crystal  system  theory  remark  result
a-HfO2 (6.7 OH/nm²)  Al atom (bonded to 3 C, and to O of the surface) of intact adsorbed AlMe3, coverage 0.84 per nm²  r2SCAN ΔSCF on r2SCAN+rVV10 geometries  its lab check passed, but had no case like this; one small patch, and a learned potential made the glass; its calibration, in a metal, may not carry over; a bond of the surface opens  core-level Al 2p3/2 binding energy (from the vacuum level of the adsorbate-free surface, calibrated to one measured line) 77.16 eV
bare Al(111)  surface Al atom (bonded to 3 Al, and to 2 F of the adsorbate; 1.3 Å above the adsorbate-free surface's top heavy atom) beside the adsorbed product of the step MoF6 → MoF5* + F*, coverage 0.91 per nm²  r2SCAN ΔSCF on r2SCAN+rVV10 geometries  its lab check passed, but had no case like this; the product may have lower forms  core-level Al 2p3/2 binding energy (from the Fermi level, calibrated to one measured line) 73.89 eV; core-level Al 2p3/2 binding-energy shift (relative to the substrate's own line) 1.24 eV; initial-state part of the Al 2p3/2 shift (relative to the substrate's own line) 1.04 eV; final-state (screening) part of the Al 2p3/2 shift (relative to the substrate's own line) 0.20 eV